Relaxed structures from a DFT study of W on Ga's site in Ga7AlAs8 (F-43m)

They can include metastable forms and reference structures, such as a clean host or a free molecule. Learned potentials proposed many of the starting structures, and made any amorphous part.

A periodic cell (Al4As32Ga27W, charge +1, net moment 2 μB), relaxed in HSE06:
64
Lattice="0 11.3396 0 -11.3396 0 0 0 0 11.3396" pbc="T T T"
Ga -8.489 2.851 0.019
Al -0.008 5.663 0.004
Ga -2.859 8.481 0.016
Al -5.677 11.332 0.004
W -0.026 11.314 0.021
As -7.078 1.422 1.414
As -1.429 1.437 1.423
As -9.918 4.262 1.414
As -4.252 4.254 1.417
As -7.086 7.088 1.417
As -1.42 7.079 1.416
As -9.902 9.911 1.423
As -4.261 9.92 1.415
Ga -5.669 2.84 2.833
Ga -8.499 5.671 2.833
Ga -2.841 5.676 2.837
Ga -5.664 8.499 2.837
Ga -8.485 0.037 2.853
Ga -11.303 2.855 2.853
Ga -0.02 8.481 2.854
Ga -2.859 11.32 2.854
As -7.086 4.254 4.248
As -1.421 4.254 4.248
As -7.086 9.918 4.248
As -9.928 1.412 4.269
As -4.258 1.423 4.255
As -9.917 7.082 4.254
As -4.263 7.077 4.258
As -1.42 9.92 4.256
Ga -5.674 0.002 5.67
Ga -8.5 2.839 5.664
Ga -2.836 2.841 5.666
Ga -11.338 5.666 5.67
Al -5.677 5.663 5.672
Ga -8.5 8.503 5.666
Ga -2.841 8.499 5.659
Al -0.008 11.332 5.672
As -7.089 1.425 7.086
As -1.417 1.421 7.074
As -9.915 4.251 7.086
As -4.253 4.253 7.082
As -7.086 7.087 7.082
As -1.422 7.087 7.081
As -9.918 9.922 7.074
As -4.253 9.918 7.081
Ga -2.857 0.036 8.48
Ga -5.667 2.84 8.497
Ga -0.022 2.852 8.484
Ga -8.5 5.672 8.497
Ga -2.838 5.67 8.495
Ga -11.304 8.483 8.48
Ga -5.67 8.502 8.495
Ga -8.488 11.318 8.484
As -9.943 1.397 9.938
As -4.273 1.41 9.924
As -7.09 4.25 9.912
As -1.418 4.262 9.913
As -9.929 7.067 9.924
As -4.258 7.082 9.914
As -7.078 9.922 9.913
As -1.43 9.91 9.898
Ga -2.858 2.855 11.297
Ga -5.674 5.666 11.334
Ga -8.485 8.482 11.297

A periodic cell (Al4As32Ga27W, net moment 1 μB), relaxed in HSE06:
64
Lattice="0 11.3396 0 -11.3396 0 0 0 0 11.3396" pbc="T T T"
Ga -8.495 2.844 0.006
Al -0.006 5.662 0.004
Ga -2.842 8.498 0.009
Al -5.677 11.334 0.004
W -0.006 11.334 0.015
As -7.089 1.415 1.416
As -1.432 1.411 1.406
As -9.925 4.251 1.415
As -4.25 4.251 1.414
As -7.089 7.09 1.414
As -1.416 7.082 1.417
As -9.929 9.909 1.405
As -4.257 9.924 1.417
Ga -8.507 0 2.84
Ga -2.853 0 2.85
Ga -11.338 2.833 2.841
Ga -5.671 2.83 2.829
Ga -8.51 5.669 2.829
Ga -2.836 5.673 2.835
Ga -5.666 8.504 2.835
Ga -0.001 8.488 2.849
As -7.087 4.254 4.243
As -9.929 1.41 4.262
As -4.26 1.421 4.261
As -1.417 4.256 4.254
As -9.919 7.08 4.261
As -4.263 7.076 4.256
As -7.083 9.922 4.254
As -1.416 9.924 4.252
Ga -5.675 0.002 5.671
Ga -8.505 2.835 5.659
Ga -2.836 2.839 5.669
Ga -11.338 5.665 5.671
Al -5.678 5.662 5.672
Ga -8.501 8.504 5.669
Ga -2.838 8.502 5.654
Al -0.006 11.334 5.674
As -7.088 1.423 7.081
As -1.421 1.419 7.078
As -9.917 4.252 7.08
As -4.253 4.257 7.087
As -7.083 7.087 7.087
As -1.418 7.089 7.075
As -9.92 9.919 7.078
As -4.251 9.922 7.074
Ga -8.502 0 8.49
Ga -2.843 0.004 8.497
Ga -5.666 2.832 8.501
Ga -0.001 2.837 8.49
Ga -8.508 5.673 8.501
Ga -2.829 5.673 8.499
Ga -11.335 8.497 8.497
Ga -5.667 8.511 8.499
As -9.931 1.409 9.929
As -4.266 1.407 9.925
As -7.086 4.253 9.913
As -1.412 4.256 9.914
As -9.932 7.074 9.925
As -4.25 7.09 9.917
As -7.084 9.928 9.914
As -1.409 9.931 9.925
Ga -2.848 2.841 11.309
Ga -5.67 5.67 11.333
Ga -8.499 8.492 11.309

A periodic cell (Al4As32Ga27W, charge +3), relaxed in HSE06 with forces of up to 0.10 eV/Å left:
64
Lattice="0 11.3396 0 -11.3396 0 0 0 0 11.3396" pbc="T T T"
Ga -5.665 5.675 -0.001
Al -0.014 5.669 0.009
Ga -2.87 8.47 0.045
Al -5.671 11.326 0.008
W -0.052 11.287 0.046
Ga -8.445 2.895 0.069
As -7.07 1.412 1.412
As -1.393 1.428 1.39
As -9.928 4.27 1.412
As -4.252 4.253 1.425
As -7.088 7.088 1.425
As -1.423 7.075 1.418
As -9.911 9.946 1.39
As -4.265 9.918 1.418
Ga -5.67 2.848 2.837
Ga -8.493 5.671 2.837
Ga -2.848 5.678 2.843
Ga -5.662 8.492 2.843
Ga -8.46 0.065 2.882
Ga -11.275 2.88 2.882
Ga -0.049 8.47 2.864
Ga -2.869 11.291 2.865
As -4.25 1.429 4.246
As -7.083 4.257 4.247
As -1.43 4.254 4.247
As -9.911 7.09 4.247
As -7.085 9.911 4.247
As -9.936 1.404 4.274
As -4.266 7.074 4.262
As -1.421 9.917 4.26
Ga -8.496 2.844 5.651
Ga -2.841 2.848 5.665
Al -5.676 5.663 5.673
Ga -0.002 5.674 5.662
Ga -8.491 8.499 5.665
Ga -2.848 8.493 5.657
Ga -5.665 11.337 5.661
Al -0.014 11.327 5.667
As -7.091 1.435 7.087
As -1.417 1.412 7.066
As -9.904 4.249 7.086
As -4.251 4.257 7.079
As -7.083 7.088 7.079
As -1.428 7.089 7.081
As -9.928 9.922 7.065
As -4.252 9.911 7.082
Ga -0.072 2.893 8.442
Ga -8.447 11.267 8.441
Ga -2.886 0.065 8.457
Ga -5.656 2.844 8.491
Ga -8.495 5.684 8.492
Ga -2.84 5.671 8.487
Ga -11.275 8.454 8.457
Ga -5.669 8.499 8.487
As -4.279 1.405 9.931
As -7.09 4.25 9.9
As -1.416 4.269 9.922
As -9.935 7.06 9.931
As -4.251 7.088 9.906
As -7.07 9.924 9.922
As -1.397 9.944 9.907
As -10.032 1.308 10.029
Ga -2.885 2.879 11.27
Ga -8.461 8.455 11.27

A periodic cell (Al4As32Ga27W, charge -3), relaxed in HSE06:
64
Lattice="0 11.3396 0 -11.3396 0 0 0 0 11.3396" pbc="T T T"
Ga -8.486 2.854 0.042
Al -0.013 5.662 0.008
Al -5.678 11.327 0.008
Ga -2.817 2.766 0.06
Ga -8.574 8.523 0.06
As -1.329 1.265 1.327
As -10.074 10.011 1.327
As -7.097 1.394 1.439
As -9.946 4.243 1.439
As -4.257 4.257 1.406
As -7.083 7.083 1.406
As -1.42 7.097 1.415
As -4.243 9.92 1.415
Ga -2.82 0.035 2.815
Ga -5.683 2.831 2.834
Ga -0.063 2.767 2.813
Ga -8.509 5.657 2.834
Ga -2.833 5.668 2.829
Ga -11.305 8.52 2.815
Ga -5.672 8.507 2.829
Ga -8.573 11.277 2.813
As -1.42 9.92 4.238
As -9.934 1.406 4.261
As -4.258 1.439 4.252
As -7.101 4.239 4.261
As -1.41 4.257 4.253
As -9.9 7.082 4.252
As -4.263 7.077 4.259
As -7.083 9.929 4.253
Ga -5.661 0.006 5.657
Ga -8.525 2.814 5.681
Ga -2.84 2.831 5.678
Ga -11.334 5.679 5.657
Al -5.681 5.658 5.676
Ga -8.509 8.5 5.678
Ga -2.833 8.507 5.668
Al -0.013 11.327 5.672
As -7.079 1.404 7.076
As -1.445 1.393 7.092
As -4.266 4.24 7.096
As -9.936 4.261 7.076
As -7.1 7.074 7.095
As -1.411 7.083 7.079
As -9.947 9.895 7.092
As -4.257 9.929 7.079
Ga -5.685 2.815 8.522
Ga -0.049 2.854 8.481
Ga -8.525 5.655 8.522
Ga -2.839 5.657 8.504
Ga -5.683 8.5 8.504
Ga -8.486 11.291 8.481
Ga -0.063 8.523 8.569
Ga -2.817 11.277 8.569
As -9.764 1.576 9.757
As -4.265 1.406 9.93
As -1.445 4.243 9.943
As -7.079 4.261 9.933
As -9.934 7.074 9.93
As -4.256 7.084 9.895
As -7.097 9.895 9.943
As -1.329 10.011 10.07
W -11.164 0.176 11.16
Ga -5.66 5.68 11.331
Ga -2.819 8.521 11.3

A periodic cell (Al4As32Ga27W, charge -2, net moment 1 μB), relaxed in HSE06 with forces of up to 0.30 eV/Å left:
64
Lattice="0 11.3396 0 -11.3396 0 0 0 0 11.3396" pbc="T T T"
Ga -2.82 2.791 0.039
Ga -8.488 2.852 0.005
Al -0.011 5.659 0.006
Ga -8.549 8.52 0.039
Al -5.681 11.329 0.006
As -1.374 1.309 1.371
As -7.095 1.406 1.426
As -9.934 4.244 1.426
As -4.253 4.258 1.407
As -7.082 7.087 1.406
As -1.416 7.094 1.412
As -4.246 9.924 1.412
As -10.031 9.965 1.371
Ga -2.839 0.021 2.834
Ga -5.677 2.834 2.827
Ga -0.043 2.792 2.816
Ga -8.506 5.663 2.827
Ga -2.831 5.675 2.826
Ga -11.318 8.501 2.834
Ga -5.665 8.509 2.826
Ga -8.548 11.297 2.816
As -1.411 4.258 4.249
As -7.082 9.929 4.249
As -1.416 9.923 4.241
As -9.937 1.403 4.252
As -4.267 1.435 4.262
As -7.094 4.246 4.253
As -9.904 7.073 4.262
As -4.261 7.079 4.256
Ga -5.669 0.004 5.665
Ga -8.52 2.82 5.662
Ga -2.832 2.834 5.673
Ga -11.335 5.671 5.665
Al -5.678 5.662 5.673
Ga -8.506 8.508 5.673
Ga -2.831 8.509 5.66
Al -0.01 11.33 5.676
As -7.079 1.422 7.075
As -1.431 1.406 7.092
As -4.258 4.246 7.09
As -9.918 4.26 7.075
As -7.094 7.082 7.089
As -1.411 7.087 7.078
As -9.934 9.909 7.092
As -4.253 9.928 7.078
Ga -5.666 2.82 8.517
Ga -0.01 2.852 8.483
Ga -8.52 5.674 8.516
Ga -2.832 5.663 8.502
Ga -5.677 8.508 8.502
Ga -0.043 8.519 8.545
Ga -8.488 11.33 8.483
Ga -2.821 11.297 8.544
As -9.845 1.495 9.84
As -4.257 1.403 9.933
As -1.431 4.244 9.929
As -7.08 4.261 9.915
As -9.937 7.083 9.934
As -4.266 7.074 9.9
As -7.096 9.909 9.93
As -1.374 9.966 10.026
W -11.248 0.092 11.244
Ga -5.668 5.671 11.331
Ga -2.838 8.502 11.314

A periodic cell (Al4As32Ga27W, charge -1, net moment 2 μB), relaxed in HSE06 with forces of up to 0.12 eV/Å left:
64
Lattice="0 11.3396 0 -11.3396 0 0 0 0 11.3396" pbc="T T T"
Ga -2.817 2.797 0.043
Al -0.014 5.662 0.007
Ga -8.545 8.518 0.036
Al -5.677 11.326 0.006
As -1.373 1.316 1.386
As -7.087 1.42 1.412
As -9.93 4.25 1.421
As -4.257 4.257 1.409
As -7.088 7.084 1.409
As -1.421 7.091 1.416
As -4.247 9.919 1.415
As -9.999 9.964 1.416
Ga -8.519 0 2.824
Ga -2.838 0.005 2.837
Ga -5.672 2.837 2.833
Ga -0.027 2.807 2.813
Ga -8.504 5.664 2.833
Ga -2.837 5.674 2.831
Ga -11.331 8.497 2.842
Ga -5.668 8.504 2.827
As -9.942 1.405 4.249
As -1.413 4.256 4.248
As -7.088 9.922 4.246
As -1.42 9.919 4.248
As -4.262 1.423 4.256
As -7.094 4.245 4.257
As -9.914 7.073 4.258
As -4.258 7.085 4.258
Ga -5.67 0.005 5.665
Ga -8.519 2.819 5.663
Ga -2.834 2.834 5.666
Ga -11.336 5.672 5.666
Al -5.675 5.663 5.67
Ga -8.511 8.505 5.67
Ga -2.831 8.506 5.671
Al -0.011 11.329 5.673
As -7.08 1.421 7.078
As -1.417 1.419 7.087
As -4.256 4.247 7.085
As -9.916 4.262 7.072
As -7.09 7.085 7.083
As -1.413 7.084 7.09
As -9.932 9.916 7.091
As -4.255 9.924 7.088
Ga -2.836 0.004 8.515
Ga -5.662 2.824 8.512
Ga -0.008 2.868 8.487
Ga -8.511 5.675 8.508
Ga -2.837 5.66 8.506
Ga -5.68 8.504 8.509
Ga -0.015 8.509 8.531
Ga -8.479 11.324 8.482
As -9.846 1.491 9.838
As -4.257 1.408 9.94
As -1.432 4.246 9.934
As -7.076 4.262 9.91
As -9.932 7.075 9.934
As -4.271 7.068 9.908
As -7.097 9.91 9.935
As -1.43 9.936 9.974
W -11.265 0.042 11.231
Ga -8.488 2.862 11.337
Ga -5.674 5.668 11.333
Ga -2.853 8.487 11.324

A periodic cell (Al4As32Ga27W, charge -1), relaxed in HSE06:
64
Lattice="0 11.3396 0 -11.3396 0 0 0 0 11.3396" pbc="T T T"
Ga -2.836 2.817 0.011
Al -0.011 5.66 0.007
Ga -8.522 8.504 0.013
Al -5.681 11.33 0.006
As -7.089 1.416 1.419
As -1.395 1.38 1.389
As -9.925 4.249 1.417
As -4.254 4.259 1.408
As -7.081 7.084 1.408
As -1.42 7.089 1.416
As -9.961 9.943 1.391
As -4.253 9.919 1.416
Ga -2.837 0.012 2.833
Ga -5.671 2.837 2.825
Ga -0.013 2.817 2.83
Ga -8.505 5.666 2.824
Ga -2.836 5.675 2.832
Ga -11.328 8.502 2.836
Ga -5.667 8.504 2.832
Ga -8.522 11.327 2.829
As -1.412 4.258 4.248
As -7.082 9.928 4.249
As -9.935 1.404 4.261
As -4.258 1.426 4.254
As -7.089 4.251 4.251
As -9.913 7.081 4.255
As -4.259 7.082 4.256
As -1.421 9.919 4.25
Ga -5.67 0.003 5.664
Ga -8.513 2.826 5.66
Ga -2.829 2.837 5.667
Ga -11.337 5.669 5.664
Al -5.675 5.665 5.67
Ga -8.504 8.512 5.668
Ga -2.836 8.504 5.665
Al -0.01 11.33 5.677
As -7.083 1.422 7.079
As -1.424 1.417 7.085
As -9.916 4.258 7.079
As -4.255 4.252 7.085
As -7.087 7.086 7.083
As -1.411 7.084 7.077
As -9.925 9.916 7.085
As -4.254 9.929 7.078
Ga -8.499 0.003 8.496
Ga -11.336 2.841 8.495
Ga -5.662 2.826 8.508
Ga -8.513 5.681 8.508
Ga -2.828 5.666 8.501
Ga -5.673 8.512 8.5
Ga -0.015 8.504 8.518
Ga -2.835 11.327 8.518
As -9.918 1.423 9.914
As -4.264 1.403 9.931
As -1.422 4.249 9.922
As -7.083 4.258 9.91
As -9.937 7.077 9.933
As -4.26 7.08 9.908
As -7.09 9.916 9.922
As -1.398 9.942 9.956
W -11.326 0.009 11.32
Ga -8.499 2.841 11.331
Ga -5.67 5.669 11.331
Ga -2.841 8.5 11.323

A periodic cell (Al4As32Ga27W, net moment 3 μB), relaxed in HSE06:
64
Lattice="0 11.3396 0 -11.3396 0 0 0 0 11.3396" pbc="T T T"
Ga -8.478 2.862 0.001
Al -0.011 5.664 0.006
Ga -2.859 8.481 0.005
Al -5.676 11.329 0.006
As -7.089 1.415 1.413
As -1.43 1.369 1.425
As -4.253 4.249 1.414
As -9.925 4.251 1.412
As -7.091 7.087 1.413
As -1.421 7.084 1.417
As -9.971 9.91 1.426
As -4.256 9.918 1.417
Ga -8.514 0.004 2.829
Ga -11.335 2.826 2.829
Ga -5.674 2.832 2.833
Ga -8.508 5.666 2.833
Ga -2.837 5.669 2.834
Ga -5.67 8.502 2.833
Ga -0.009 8.48 2.856
Ga -2.86 11.331 2.856
As -1.418 4.248 4.249
As -7.088 4.252 4.25
As -7.091 9.922 4.249
As -9.935 1.405 4.257
As -4.268 1.42 4.263
As -9.919 7.072 4.263
As -4.26 7.08 4.256
As -1.422 9.918 4.251
Ga -5.673 0.004 5.669
Ga -8.509 2.831 5.659
Ga -2.839 2.831 5.669
Ga -11.336 5.667 5.669
Al -5.675 5.664 5.671
Ga -8.509 8.501 5.669
Ga -2.838 8.502 5.666
Al -0.011 11.329 5.671
As -7.077 1.427 7.074
As -1.416 1.416 7.084
As -9.912 4.262 7.073
As -4.254 4.252 7.084
As -7.088 7.086 7.084
As -1.418 7.086 7.087
As -9.924 9.923 7.084
As -4.253 9.921 7.087
Ga -2.833 0.004 8.508
Ga -5.662 2.831 8.505
Ga -0.005 2.863 8.472
Ga -8.509 5.677 8.505
Ga -2.839 5.666 8.504
Ga -11.335 8.507 8.509
Ga -5.673 8.501 8.504
Ga -8.476 11.334 8.472
As -9.855 1.485 9.849
As -4.26 1.404 9.931
As -7.079 4.262 9.908
As -1.417 4.251 9.92
As -9.935 7.08 9.931
As -4.267 7.073 9.916
As -7.089 9.923 9.92
As -1.428 9.912 9.966
W -11.291 0.049 11.287
Ga -2.833 2.826 11.331
Ga -5.674 5.666 11.332
Ga -8.514 8.507 11.331

A periodic cell (Al4As32Ga27W, charge +3), relaxed in DD-RSH-CAM with forces of up to 0.18 eV/Å left:
64
Lattice="0 11.3396 0 -11.3396 0 0 0 0 11.3396" pbc="T T T"
Al -0.015 5.668 0.01
Ga -2.866 8.474 0.04
Al -5.672 11.325 0.01
W -0.055 11.283 0.05
Ga -8.452 2.888 0.061
As -7.07 1.41 1.407
As -1.387 1.426 1.384
As -9.929 4.27 1.407
As -4.252 4.252 1.424
As -7.088 7.089 1.424
As -1.419 7.076 1.415
As -4.264 9.921 1.415
As -9.914 9.952 1.384
Ga -5.67 2.846 2.836
Ga -8.494 5.671 2.836
Ga -2.847 5.678 2.842
Ga -5.661 8.492 2.842
Ga -8.463 0.063 2.879
Ga -11.277 2.877 2.879
Ga -0.044 8.475 2.86
Ga -2.865 11.295 2.86
As -4.249 1.428 4.245
As -7.081 4.26 4.248
As -1.429 4.253 4.247
As -9.911 7.091 4.246
As -7.087 9.911 4.246
As -9.94 1.4 4.276
As -4.269 7.071 4.265
As -1.418 9.92 4.26
Ga -8.497 2.843 5.65
Ga -2.839 2.846 5.665
Al -5.678 5.662 5.673
Ga -0.001 5.675 5.662
Ga -8.493 8.501 5.666
Ga -2.847 8.494 5.657
Ga -5.665 11.338 5.662
Al -0.015 11.325 5.668
As -7.093 1.436 7.088
As -1.412 1.41 7.066
As -9.904 4.247 7.088
As -4.252 4.26 7.077
As -7.08 7.087 7.076
As -1.428 7.09 7.082
As -9.931 9.928 7.066
As -4.251 9.912 7.083
Ga -0.064 2.886 8.448
Ga -8.453 11.275 8.448
Ga -2.883 0.063 8.46
Ga -5.655 2.843 8.492
Ga -8.497 5.685 8.493
Ga -2.839 5.671 8.489
Ga -11.277 8.457 8.46
Ga -5.67 8.501 8.489
As -4.282 1.401 9.936
As -7.092 4.248 9.9
As -1.411 4.269 9.924
As -9.94 7.058 9.936
As -4.25 7.09 9.906
As -7.07 9.929 9.925
As -1.391 9.949 9.909
As -10.039 1.301 10.036
Ga -2.882 2.876 11.272
Ga -5.665 5.675 11.338
Ga -8.464 8.458 11.272

A periodic cell (Al4As32Ga27W, charge +2, net moment 1 μB), relaxed in DD-RSH-CAM with forces of up to 0.14 eV/Å left:
64
Lattice="0 11.3396 0 -11.3396 0 0 0 0 11.3396" pbc="T T T"
Ga -8.482 2.86 0.027
Al -0.007 5.664 -0.001
Ga -2.873 8.468 0.022
W -0.042 11.299 0.021
As -7.069 1.422 1.406
As -1.409 1.431 1.386
As -9.92 4.27 1.404
As -4.249 4.26 1.416
As -7.078 7.09 1.415
As -1.414 7.077 1.401
As -9.89 9.946 1.377
As -4.264 9.928 1.401
Ga -5.663 2.847 2.831
Ga -8.495 5.676 2.827
Ga -2.841 5.683 2.833
Ga -5.655 8.5 2.833
Ga -0.033 8.489 2.84
Ga -2.859 11.31 2.848
Ga -8.468 0.051 2.858
Ga -11.286 2.868 2.857
As -4.249 1.427 4.244
As -7.082 4.26 4.242
As -1.425 4.254 4.239
As -9.911 7.096 4.237
As -7.082 9.915 4.241
As -1.415 9.927 4.25
As -9.935 1.402 4.263
As -4.268 7.071 4.262
Ga -8.501 2.839 5.644
Ga -2.842 8.499 5.649
Ga -5.665 0 5.66
Ga -2.832 2.841 5.662
Al -5.678 5.661 5.671
Ga -0.003 5.679 5.655
Ga -8.498 8.509 5.66
Al -0.011 11.33 5.662
As -7.093 1.428 7.076
As -1.407 1.413 7.067
As -9.91 4.248 7.079
As -4.251 4.256 7.072
As -7.085 7.089 7.07
As -1.427 7.096 7.082
As -9.925 9.934 7.065
As -4.246 9.914 7.079
Ga -2.865 0.049 8.471
Ga -5.67 2.844 8.486
Ga -0.038 2.863 8.463
Ga -8.498 5.676 8.489
Ga -2.838 5.67 8.488
Ga -11.286 8.476 8.47
Ga -5.667 8.498 8.487
Ga -8.48 11.306 8.464
As -4.277 1.412 9.925
As -7.093 4.25 9.907
As -1.411 4.265 9.915
As -9.93 7.065 9.928
As -4.26 7.078 9.909
As -7.074 9.927 9.911
As -1.428 9.919 9.931
As -9.966 1.353 10.009
Ga -2.866 2.866 11.287
Ga -5.675 5.665 11.33
Ga -8.47 8.474 11.286
Al -5.678 11.335 11.337

A periodic cell (Al4As32Ga27W, charge +1, net moment 2 μB), relaxed in DD-RSH-CAM:
64
Lattice="0 11.3396 0 -11.3396 0 0 0 0 11.3396" pbc="T T T"
Ga -8.495 2.844 0.013
Al -0.01 5.663 0.005
Ga -2.857 8.483 0.012
Al -5.676 11.33 0.005
W -0.03 11.31 0.023
As -7.076 1.419 1.408
As -1.42 1.432 1.417
As -9.921 4.263 1.407
As -4.253 4.255 1.416
As -7.085 7.087 1.416
As -1.416 7.083 1.411
As -9.908 9.919 1.417
As -4.257 9.924 1.412
Ga -5.668 2.837 2.832
Ga -8.503 5.672 2.832
Ga -2.839 5.676 2.835
Ga -5.664 8.501 2.835
Ga -8.485 0.035 2.851
Ga -11.305 2.855 2.851
Ga -0.016 8.484 2.852
Ga -2.856 11.324 2.852
As -7.083 4.256 4.249
As -1.42 4.255 4.249
As -7.085 9.92 4.249
As -9.935 1.405 4.268
As -4.258 1.419 4.254
As -9.92 7.082 4.254
As -4.264 7.075 4.26
As -1.415 9.924 4.252
Ga -5.677 0.006 5.673
Ga -8.504 2.837 5.661
Ga -2.837 2.837 5.664
Ga -11.334 5.663 5.673
Al -5.677 5.663 5.672
Ga -8.502 8.503 5.665
Ga -2.839 8.501 5.658
Al -0.01 11.33 5.672
As -7.094 1.425 7.089
As -1.412 1.419 7.072
As -9.915 4.246 7.089
As -4.254 4.257 7.08
As -7.083 7.086 7.08
As -1.42 7.087 7.08
As -9.921 9.928 7.072
As -4.252 9.919 7.08
Ga -2.855 0.035 8.481
Ga -5.667 2.836 8.499
Ga -0.016 2.844 8.492
Ga -8.504 5.673 8.499
Ga -2.836 5.672 8.498
Ga -11.305 8.485 8.481
Ga -5.668 8.504 8.498
Ga -8.496 11.323 8.492
As -9.952 1.388 9.949
As -4.272 1.406 9.93
As -7.093 4.247 9.911
As -1.412 4.263 9.916
As -9.934 7.067 9.931
As -4.259 7.082 9.916
As -7.077 9.928 9.916
As -1.423 9.917 9.902
Ga -2.854 2.854 11.302
Ga -5.677 5.663 11.331
Ga -8.486 8.485 11.301

A periodic cell (Al4As32Ga27W, net moment 3 μB), relaxed in DD-RSH-CAM with forces of up to 0.16 eV/Å left:
64
Lattice="0 11.3396 0 -11.3396 0 0 0 0 11.3396" pbc="T T T"
Ga -2.839 2.832 0.003
Al -0.013 5.663 0.005
Ga -8.506 8.501 0.002
Al -5.676 11.329 0.005
As -7.079 1.418 1.41
As -1.397 1.401 1.41
As -9.921 4.261 1.408
As -4.256 4.26 1.412
As -7.078 7.084 1.412
As -1.419 7.089 1.409
As -9.939 9.942 1.403
As -4.251 9.922 1.41
Ga -8.504 0.014 2.834
Ga -2.847 0 2.843
Ga -11.32 2.837 2.836
Ga -5.67 2.839 2.829
Ga -8.501 5.671 2.828
Ga -2.836 5.677 2.831
Ga -5.662 8.504 2.832
Ga -0.004 8.496 2.841
As -1.415 4.253 4.243
As -7.085 9.925 4.244
As -9.936 1.403 4.263
As -4.261 1.423 4.254
As -7.087 4.254 4.253
As -9.918 7.083 4.251
As -4.26 7.079 4.26
As -1.419 9.922 4.251
Ga -5.676 0.004 5.67
Ga -8.51 2.83 5.664
Ga -2.829 2.832 5.663
Ga -11.335 5.665 5.669
Al -5.675 5.664 5.671
Ga -8.506 8.511 5.663
Ga -2.836 8.505 5.667
Al -0.012 11.329 5.671
As -7.088 1.424 7.087
As -1.414 1.413 7.08
As -9.916 4.251 7.088
As -4.252 4.253 7.077
As -7.087 7.086 7.076
As -1.414 7.086 7.085
As -9.924 9.929 7.078
As -4.255 9.926 7.084
Ga -2.843 0.012 8.505
Ga -5.661 2.833 8.505
Ga -0.01 2.844 8.497
Ga -8.508 5.679 8.505
Ga -2.833 5.666 8.501
Ga -11.321 8.496 8.501
Ga -5.674 8.506 8.5
Ga -8.494 11.332 8.498
As -9.933 1.407 9.924
As -4.265 1.405 9.935
As -7.093 4.248 9.908
As -1.419 4.256 9.924
As -9.935 7.075 9.937
As -4.272 7.069 9.909
As -7.082 9.921 9.923
As -1.416 9.916 9.934
Ga -8.502 2.836 11.335
Ga -5.681 5.659 11.33
Ga -2.86 8.481 11.325
W -0.008 11.336 11.327

A periodic cell (Al4As32Ga27W, charge -3), relaxed in DD-RSH-CAM:
64
Lattice="0 11.3396 0 -11.3396 0 0 0 0 11.3396" pbc="T T T"
Al -0.014 5.663 0.009
Al -5.676 11.326 0.009
Ga -2.813 2.762 0.064
Ga -8.487 2.852 0.051
Ga -8.578 8.526 0.064
As -1.322 1.256 1.32
As -10.083 10.017 1.32
As -7.094 1.387 1.439
As -9.953 4.246 1.439
As -4.256 4.256 1.406
As -7.084 7.083 1.406
As -1.418 7.095 1.413
As -4.245 9.922 1.413
Ga -2.817 0.037 2.812
Ga -5.683 2.83 2.833
Ga -0.067 2.763 2.81
Ga -8.51 5.657 2.833
Ga -2.833 5.667 2.829
Ga -11.303 8.523 2.812
Ga -5.673 8.506 2.829
Ga -8.577 11.273 2.81
As -4.254 1.439 4.248
As -9.901 7.086 4.248
As -1.418 9.921 4.239
As -9.936 1.404 4.262
As -7.099 4.241 4.264
As -1.41 4.255 4.253
As -4.267 7.073 4.263
As -7.084 9.93 4.253
Ga -5.659 0.007 5.655
Ga -8.526 2.814 5.683
Ga -2.839 2.83 5.678
Ga -11.333 5.681 5.655
Al -5.682 5.657 5.677
Ga -8.51 8.501 5.678
Ga -2.833 8.506 5.669
Al -0.014 11.326 5.671
As -7.081 1.4 7.078
As -1.445 1.387 7.089
As -4.269 4.242 7.094
As -9.94 4.259 7.078
As -7.098 7.071 7.093
As -1.41 7.083 7.081
As -9.953 9.895 7.089
As -4.257 9.93 7.081
Ga -5.687 2.814 8.522
Ga -0.057 2.852 8.482
Ga -8.525 5.653 8.523
Ga -2.838 5.656 8.505
Ga -5.684 8.502 8.505
Ga -8.487 11.283 8.483
Ga -0.067 8.526 8.573
Ga -2.814 11.273 8.573
As -9.751 1.589 9.744
As -4.266 1.403 9.933
As -1.445 4.246 9.949
As -7.08 4.259 9.937
As -9.936 7.073 9.933
As -4.253 7.087 9.896
As -7.094 9.895 9.949
As -1.323 10.017 10.079
W -11.149 0.191 11.145
Ga -5.658 5.681 11.33
Ga -2.816 8.524 11.298

A periodic cell (Al4As32Ga27W, charge -2, net moment 1 μB), relaxed in DD-RSH-CAM:
64
Lattice="0 11.3396 0 -11.3396 0 0 0 0 11.3396" pbc="T T T"
Ga -2.825 2.791 0.037
Ga -8.49 2.85 0.007
Al -0.011 5.66 0.006
Ga -8.548 8.515 0.037
Al -5.68 11.329 0.006
As -1.371 1.319 1.367
As -7.093 1.401 1.423
As -9.939 4.246 1.423
As -4.256 4.257 1.408
As -7.082 7.084 1.408
As -1.416 7.088 1.412
As -4.252 9.924 1.412
As -10.021 9.969 1.367
Ga -2.832 0.02 2.827
Ga -5.677 2.831 2.827
Ga -0.041 2.792 2.82
Ga -8.509 5.663 2.827
Ga -2.834 5.672 2.83
Ga -11.32 8.508 2.827
Ga -5.668 8.506 2.83
Ga -8.548 11.299 2.82
As -1.416 9.923 4.247
As -9.936 1.404 4.262
As -4.258 1.432 4.254
As -7.09 4.25 4.254
As -1.412 4.257 4.252
As -9.908 7.081 4.254
As -4.266 7.074 4.261
As -7.083 9.928 4.252
Ga -5.664 0.005 5.66
Ga -8.517 2.823 5.665
Ga -2.832 2.831 5.673
Ga -11.334 5.676 5.66
Al -5.68 5.66 5.675
Ga -8.509 8.507 5.673
Ga -2.834 8.506 5.663
Al -0.011 11.329 5.675
As -7.078 1.417 7.073
As -1.427 1.401 7.089
As -9.923 4.262 7.073
As -4.259 4.25 7.086
As -7.09 7.081 7.086
As -1.412 7.084 7.078
As -9.939 9.912 7.089
As -4.256 9.927 7.078
Ga -5.67 2.824 8.513
Ga -0.012 2.85 8.485
Ga -8.516 5.67 8.513
Ga -2.832 5.663 8.505
Ga -5.677 8.508 8.505
Ga -0.041 8.515 8.544
Ga -8.489 11.328 8.485
Ga -2.825 11.299 8.544
As -9.848 1.491 9.843
As -4.266 1.404 9.932
As -1.428 4.246 9.934
As -7.077 4.262 9.92
As -9.936 7.074 9.932
As -4.258 7.082 9.904
As -7.094 9.912 9.934
As -1.371 9.969 10.017
W -11.256 0.084 11.252
Ga -5.664 5.676 11.331
Ga -2.831 8.509 11.315
